Computed values

formula	symmetry	case	method	remark	result
Mo1 Pt4 W1	C2/m, #12	-1.6% biaxial strain parallel to (100)	vdW-DF-C09	-	electronic DOS in a window of about ±0.2 eV centered on the Fermi energy 0.563 states/eV per atom
K2 Rb1 S6 Yb3	C2/m, #12	-	HSE12	-	average volume per atom 26.5 Å3/atom
Ir1 Se4 V1	C2/m, #12	-	rev-vdW-DF2	-	average volume per atom 20.2 Å3/atom
WC-type MoC	-	+0.75% biaxial strain parallel to (0001)	SCAN	-	electronic DOS in a window of about ±0.2 eV centered on the Fermi energy 0.199 states/eV per atom; mean carrier speed at the Fermi energy 5.806 10⁵ m/s; strain-induced change in total energy 2.039 meV per atom; half-trace of the in-plane stress tensor (compression negative) 5.814 GPa
Ge1 Si3 Ti1 Zr1	C2, #5	uniaxial strain ∥ [001]: +2.4%	r²SCAN	-	average volume per atom 16.0 Å3/atom
Rh5Au	P4/mmm	-	PBEsol+SOC	-	calculated bandgap 0.00 eV
Co2 Ni1 W1	P4/mmm, #123	-	SevenNet-0 (machine-learned potential)	without LO-TO splitting	maximum zone-center phonon frequency (no LO-TO splitting) 242 cm⁻¹
Li1 Na2 Se4 V1	I-42m, #121	-	HSE	-	calculated bandgap 1.75 eV
Br1 Co1 Te1	P2_1/m, #11	-	r2SCAN+rVV10	-	average volume per atom 23.1 Å3/atom
Ba2FeZnN	P4/mmm	-	r2SCAN+rVV10	not the ground state; doubtful	electronic DOS in a window of about ±0.2 eV centered on the Fermi energy 0.665 states/eV per atom
Ca1 Mo2 O5	Pmmn, #59	-	BEEF-vdW	doubtful: it includes the strain energy of another functional's geometry	E_f -2.06 eV per atom
Ta2 Ti1 W5	Pm, #6	-	EAM (force field)	-	average volume per atom 16.5 Å3/atom